Simulation summary

Crystal & Space group & Case & Theory & Computed band gap [eV] & experiment \\
\hline
orthorhombic RuGa₂ & Fddd & at 3 GPa & MS2 & 0.26 & RuGa2 (Fddd) at ambient pressure: band gap = 0.42 eV \\
tetragonal MnCo₂Ga₃ & P4/mmm & biaxial ε∥ = -3.6%, (110) plane & PBEsol+SOC & 0.00 & - \\
orthorhombic AuGaSSe & I2₁2₁2₁ & in the AgGaSSe lattice & HSE06 & 0.69 & - \\
monoclinic MgAgS₂O₆ & C2/m & - & HSE06 & 0.00 & - \\